near-interface oxygen vacancy in a-Al₂O₃/a-InGaZnO₄, 6.6 Å into the a-InGaZnO₄ from interface 2; HSE06 (remark: one site in one model; one charge is only metastable; the glass itself may hold the carrier; includes a wider rearrangement of the stack; a lower structure may be missing; this method missed its lab check); thermodynamic transition level ε(+2/+1) relative to the valence band maximum of amorphous InGaZnO₄: 2.76 eV
interstitial O in amorphous InGaZnO4 (cooled at 270 K/ps), mean over sites, Fermi level at the conduction band minimum, against ½O2; HSE06 (relaxed in HSE06) (remark: a learned potential made the glass; not checked against measurements, and a related check on crystals missed); formation energy in charge state 0: 0.89 eV; formation energy in charge state -1: 0.09 eV; formation energy in charge state -2: -1.26 eV
In-Ga-Zn oxide (amorphous, 1:2:1 metal atomic ratio), O atom (bonded to 1 In, 1 Ga and 1 Zn at 1.82 to 2.20 Å), undefected host, quenched structure no. 2; r2SCAN with semicore states (remark: such values missed their lab check; a learned potential made the glass); ¹⁷O C_Q: 5.23 MHz
free-standing (112) slab of tetragonal (P42/nmc) Hf₀.₅Zr₀.₅O₂ with 8 cation layers, hkl relative to a 3.6 Å × 3.6 Å × 5.2 Å cell, alternating Hf and Zr cation planes, each surface covered with 1 H₂O per 37 Å² cell; r2SCAN+rVV10 (remark: not checked against measurements; it may have no barrier to the lower form; sensitive to the arrangement of H; only metastable); interlayer spacing between cation layers 7 and 8 (numbered from the surface with the higher vacuum level): 1.668 angstrom
a-SiO₂, reaction Si-O + NH3 → Si-NH2 + H-O of one molecule with one Si-O bond, at a typical Si–O–Si linkage of 158°, breaking bond 1.61 Å, target Si bonded to 4 O, leaving O to 2 Si; r2SCAN+rVV10 (remark: not checked against measurements; a learned potential made the glass; other bonds change too); energy of the pre-reaction complex relative to the gas-phase molecule and the bare glass: -0.64 eV
Mo bicrystal (bcc) with O interstitial at its asymmetric Σ27 (1 4̄ 1)/(1̄1 4̄ 5) boundary, 35.4°, number 74 of 87 candidate sites, most stable first, ranked by a machine-learned force field, solute areal density 0.79 nm⁻²; r²SCAN; minimum O-Mo distance: 1.97 angstrom; O solute Bader net charge: -1.28 e; volume of the O solute's Voronoi cell: 9.9 Å³
gaseous SiMe(OMe)2, name: dimethoxo(methyl)silicon; ωB97M-V//ωB97X-D3(BJ); rms radius of the hole orbital for vertical ionization: 1.7 angstrom
gas-phase negative ion formation via e⁻ + MoO₂S → MoO₂ + S⁻; PBE0-D3(BJ)//ωB97X-D3(BJ) (remark: not checked against measurements); thermochemical reaction threshold ΔE(0 K): 2.07 eV
orthorhombic ZrAl (Cmcm), randomly distributed Zr vacancies, 12% of Zr sites, equivalent to 6.2 per 100 total lattice sites, no thermal vibrations, isotropic average; r2SCAN + Kubo-Greenwood on PBEsol geometries (remark: not checked against measurements; many defects may have changed form on relaxing); residual electrical resistivity: 163 micro-ohm cm; residual resistivity per unit defect concentration: 26 μΩ cm per % of sites
the gas-phase reaction HfI4 + Si(OSiH3)3 → HfI3 + SiI(OSiH3)3, second reactant: a molecular model of an E′ centre, which is a threefold Si with an unpaired electron; surface modeled: silica; r2SCAN-D4//ωB97X-D3(BJ) (remark: not checked against measurements; the saddle lies below the separated products; another of the model's groups binds in the highest saddle, which may lie too low; strong spin-orbit coupling is left out); enthalpic barrier at 298 K from infinitely separated reactants along the doublet reaction path: -5.0 kJ mol⁻¹
aqueous conversion of [In(HS)(H2O)5]²⁺ (distorted octahedral, singlet) to [In(HS)(H2O)6]²⁺ (pentagonal bipyramidal, singlet), balanced by liquid water; ligand, in any protonation state: sulfide; PBE0-D3(BJ)/SMD//B3LYP-D4 with no outer waters (remark: not checked against measurements); ΔG⦵ at 25 °C: 21.4 kJ mol⁻¹
transition state for conversion of SiCl(CH₃)₃ and HCl into SiCl₂(CH₃)₂ and CH₄ by homogeneous vapor-phase protonolysis, singlet reaction channel; ωB97X-D3(BJ); breaking Si–C bond length: 2.14 angstrom; bond order (Mayer) of the Si–C bond undergoing cleavage: 0.61; breaking H–Cl bond length: 1.77 angstrom; bond order (Mayer) of the H–Cl bond undergoing cleavage: 0.31; length of the forming Si–Cl bond: 2.63 angstrom; Mayer bond order between the bond-forming Si and Cl atoms: 0.44